Computed values

According to r2SCAN + a Boltzmann size-effect model, MoCo2B4 in Immm, No. 71 (J ∥ [010] on (100), single crystal, Fuchs-Sondheimer-type diffuse surfaces with p = 0) (remark: not checked against measurements; its bulk resistivity comes from a calculation that missed its lab check) has a line resistivity at 295 K (5 nm CD, aspect ratio 1) of 26.2 μΩ-cm, a line resistivity at 295 K (10 nm CD, aspect ratio 1) of 17.6 μΩ-cm and a line resistivity at 295 K (20 nm CD, aspect ratio 1) of 13.2 μΩ-cm.
According to r2SCAN+rVV10, polar orthorhombic (Pca21) Hf0.5Zr0.5O2 with Ba on 6.25% of the cation sites and compensating vacancies on 3.12% of the O sites (clamped to the polar phase's (001) plane at 0% biaxial strain, in its own lowest orientation, one quasi-random Hf15Zr15Ba2O62 cell) (remark: not checked against measurements) has an energy referenced to the polar Pca21 film of 0.0 meV per formula unit.
According to DD-r2SCAN, a Sc_Hf center in zircon-type hafnium silicate (net magnetization 1 μB (q = 0), 0 μB (q = -1)) (remark: the same atoms are lower as another defect; from an extrapolated curve; such barriers missed their lab check, and real ones can be far lower) has a classical hole capture barrier at charge -1 from the configuration coordinate diagram of 0.00 eV and an activation barrier for capture of a hole at charge -1, Marcus model of 0.01 eV.
According to PBEsol on r2SCAN+rVV10 geometries, SrTiO3 (perovskite, 8 f.u. cell, 4 Ca in place of Sr) (single SQS, (111) film under -2% biaxial strain, space group P1, pseudocubic axes a ≤ b ≤ c) (remark: not checked against measurements) has a mean Z*_aa(Ti) of 7.03 e, a mean Ti BEC along b of 7.10 e, an average c-axis Born charge of titanium of 7.22 e, a mean Z*_aa(O) of -3.17 e, a mean O BEC along b of -3.20 e and an average c-axis Born charge of oxygen of -3.26 e.
According to PBE0-D3(BJ)/SMD//B3LYP-D4, the cleavage of the B–O bond in the borosilicate glass model cluster BF2–OSi(OH)3 by aqueous H3PO4 in the presence of H3O⁺ (explicit solvation by 3 extra waters, 1 molar etchant in preassociated form, associative channel) (remark: this method missed its lab check; the change with temperature is unreliable) has a base-10 logarithm of the per-bond Eyring rate in s⁻¹ at 80 °C and a pre-associated etchant concentration of 1 mol L⁻¹ of 5.0 and a base-10 logarithm of the per-bond Eyring rate in s⁻¹ at 160 °C and a pre-associated etchant concentration of 1 mol L⁻¹ of 4.9.
According to r2SCAN+rVV10, the reaction N2H4 → NHNH2* + H* (dissociative adsorption) on bare monoclinic ZrO2(-111) (1.33 nm² cell) has a dipole change Δp along the outward normal, adsorbed products vs. surface before the step of 0.37 e Å.
According to HSE06, As_Ge–Sb_Ge in rutile germania (global-minimum configuration found for each charge state) (remark: the pair may not be bound; its two charges lie on unlike sites or axes; not checked against measurements) has an ε(+2/0) − E_VBM at ΔV/V = -1.5% (hydrostatic) of 3.392 eV, an ε(+2/0) − E_VBM at ΔV/V = +1.5% (hydrostatic) of 3.151 eV, an ε(+2/0) − E_VBM at -2% biaxial (001) strain of 3.462 eV, an ε(+2/0) − E_VBM at +2% biaxial (001) strain of 3.157 eV, an ε(+2/0) − E_VBM under [100] uniaxial stress at -1% strain of 3.295 eV and an ε(+2/0) − E_VBM under [100] uniaxial stress at +1% strain of 3.252 eV.
At the r2SCAN ΔSCF on r2SCAN+rVV10 geometries level, a surface O atom (bonded to Zn, and to W of the adsorbate; 0.2 Å above the adsorbate-free surface's top heavy atom) beside reacted WF6 (split into F5W (on O and Zn) and F (on Zn)) on fluorinated wurtzite ZnO(10-10), with 11.9 F per nm² (coverage 0.75 per nm²) (remark: its lab check passed, but had no case like this; the surface is metastable, as it has a lower form; other products may be lower; less sure, as electrons probably drifted into a level that the hole pulls down) shows a BE(O 1s) relative to E_vac of the surface prior to adsorption (single-line experimental calibration) of 538.72 eV, an E_B(O 1s) − E_B(substrate O 1s) of 1.54 eV and a final-state component of the O 1s CLS (referenced to the substrate line) of 0.52 eV.
At the HSE06 on r2SCAN geometries level, gallium antimonide in F-43m, No. 216 (uniaxial tension along [100] superimposed on a constant hydrostatic pressure of 4 GPa, other stress components relaxed, stress and strain relative to the hydrostatic state) (remark: on a coarse k-mesh that may miss the band edges) shows an energy gap E_g at the strain of maximum r2SCAN stress of 0.00 eV.
At the r2SCAN + T-matrix and Boltzmann transport level, a Cr_Si center in β-silicon carbide (net charge +1, 1 unpaired e⁻, 1E20 defects/cc, free-carrier scattering omitted) (remark: this method missed its lab check on dopants that give free carriers; leaves out scattering by the defect's spin or reorientation; may not be converged in the phonon mesh) shows a κ_L (300 K, defect mass perturbation only) of 341 W/mK.
At the RPBE on rescaled r2SCAN geometries level, a free-standing 3.05 nm thick (10-10) film of tantalum nitride in P-6m2, No. 187 (24 atomic layers thick, inequivalent surfaces, Ta termination on top, current in the [1-210] direction at 300 K) (remark: not checked against measurements) shows a conductance per unit width in the ballistic limit (Fermi energy shifted by -0.2 eV) of 13.5 G₀/nm, a conductance per unit width in the ballistic limit (Fermi energy shifted by -0.1 eV) of 12.0 G₀/nm, a conductance per unit width in the ballistic limit (Fermi energy shifted by +0.1 eV) of 8.86 G₀/nm and a conductance per unit width in the ballistic limit (Fermi energy shifted by +0.2 eV) of 6.85 G₀/nm.
At the PBEsol ΔSCF on r2SCAN+rVV10 geometries level, a Ti atom (in C4H13N2OTi; bonded to O and 2 N, and to O of the surface) of the adsorbed product of the step O-Ti(NMe2)3* + OH → O-Ti(NMe2)2(OH)* + NMe2 (earlier: Ti(NMe2)4 binds at O-H and loses NMe2 as HNMe2) on TiO2(001) (anatase, hydroxylated, terminal OH at 4.7 nm⁻²) (adsorption density 0.78 nm⁻²) (remark: its lab check passed, but had no case like this; the real surface's full reconstruction is left out; the product may have lower forms; less sure for a transition metal in a compound) shows an E_B(Ti 2p3/2) − E_B(substrate Ti 2p3/2) of -1.87 eV.
According to optB86b-vdW on r2SCAN geometries, a vanadium interstitial defect in hafnium diboride in P6/mmm, No. 191 (remark: not checked against measurements; may not be converged with the cell's size; it pushes an atom of B off its site) has a dissolution energy of V, referenced to bulk V of 10.76 eV.
According to optB88-vdW on rev-vdW-DF2 geometries, an ordered monolayer of the carboxylic acid C8H8O2 (R-COOH → RCOO* + ½ H2, R = benzyl) on clean iridium (111) surface (3.93 × 10¹⁴ molecules/cm², 2 per cell) (remark: this kind of calculation missed its lab check; such changes were mostly too negative; noisy by about 0.05 eV) has a coating-induced work function change of -1.77 eV.
According to PBEsol, silicon in P6_3/mmc, No. 194 (hexagonal-diamond structure, in shear on (0001) along [2-1-10], other stresses relaxed) has a true shear stress τ at γ = 1.4% of 0.66 GPa, a true shear stress τ at γ = 3.5% of 1.65 GPa, a true shear stress τ at γ = 7% of 3.28 GPa, a true shear stress τ at γ = 10.5% of 4.80 GPa, a true shear stress τ at γ = 14% of 6.15 GPa and a true shear stress τ at γ = 17.5% of 7.09 GPa.
At the r2SCAN+rVV10//rev-vdW-DF2 level, the reaction Ti(CH2)(CH3)* → Ti(CH3)* + CH2* on Si/Ti-terminated C54-TiSi2(131) (axes a < b < c) (remark: the same calculation in rev-vdW-DF2 missed its lab check; the saddle has no imaginary mode on a rigid slab) shows an activation energy (E_a) relative to the adsorbed reactant state of 0.70 eV.